Computed values

DD-r2SCANH gives Sr_La in LaInO3 (space group P6_3/mmc) (1 out of 6) a cell spin magnetic moment of 1 Bohr magnetons and a maximum site-projected spin moment of 0.112 Bohr magnetons. HSE06+D3 predicts that SnPtSSe3 (space group Cm) has a theoretical direct gap E_g,dir of 1.680 eV. r²SCAN predicts that YAlCO (space group R-3m) has a m_e* of 0.39 m_e. HSE06 predicts that NaLuPo2 (space group R-3m) has a length of lattice vector a of 4.462 Å, a unit cell dimension c of 23.14 Å, a theoretical density of 7.692 g/cm3, an average nearest-neighbor distance of 3.175 Å and a minimum distance between any two atoms of 3.131 Å. PBEsol gives V_Pd (q = 0) (next to 4 Mn and 8 Pd) in MnPd6Al (space group P4/mmm) (32-atom cell, chemical potentials of the pure elements) a defect formation energy of 1.91 eV. vdW-DF3-opt2 predicts that a freestanding sheet of ZrTe (space group P4/nmm) (3-layer-thick film) has a work function Φ of 3.79 eV. mBEEF predicts that Ge_P (site 2 of 2) in LiTiP2O7 (space group P2_1) (1 out of 8) (remark: doubtful: it includes the strain energy of another functional's geometry) has an energy of substitution of 1.92 eV. r²SCAN gives a neutral Cu vacancy in KCuH2 (space group C2/m) (32-atom cell) (remark: doubtful) a cell spin magnetic moment of 0.324 Bohr magnetons and a maximum site-projected spin moment of 0.075 Bohr magnetons. HSE06 predicts that Ag_Cu (site 1 of 5) in AuCu5Sn3Bi3 (space group P3m1) (1 out of 15) has an average DOS within approximately ±0.4 eV of the Fermi level of 0.349 states/eV per atom. PBEsol predicts that Bi_Mg in monoclinic MgWO4 (1 out of 4) has a cell spin magnetic moment of 0.987 Bohr magnetons and a maximum site-projected spin moment of 0.172 Bohr magnetons. WC predicts that the ZrCoGe (100) surface (space group P4/nmm) (thickness t = 5.7 Å) has an average DOS within approximately ±0.2 eV of the Fermi level of 0.722 states/eV per atom. r2SCAN+SOC predicts that LaRhPdSi2 (space group I-4m2) has an average DOS within approximately ±0.2 eV of the Fermi level of 0.744 states/eV per atom.